Calculated properties

Calculations on the (0001) surface of SmAu3Al7 (R-3c) (ending in Sm over 3 Al and, on the other side, ending in 3 Al over Au3Al) with r²SCAN yield a mean surface energy of 1.64 J/m² and a mean tensile surface stress averaged over directions of 1.3 N/m.